ZnRhPuO6 (space group P-31c); r²SCAN; average electron effective mass 6.60 mₑ
Fr2Li2HfTe4 (space group C222); r2SCAN+rVV10; formation enthalpy -1.20 eV/atom
Cu₈O₈(NO₃) (space group Fmm2, orthorhombic); r²SCAN; calculated band gap 0.00 eV
La2OsAgC (space group P4/mmm); r²SCAN; La 5d projected DOS at the Fermi level (states/eV per La atom) 0.58; La 4f projected DOS at the Fermi level (states/eV per La atom) 0.063; Os 5d projected DOS at the Fermi level (states/eV per Os atom) 0.50; Ag 4d projected DOS at the Fermi level (states/eV per Ag atom) 0.049; C 2p projected DOS at the Fermi level (states/eV per C atom) 0.12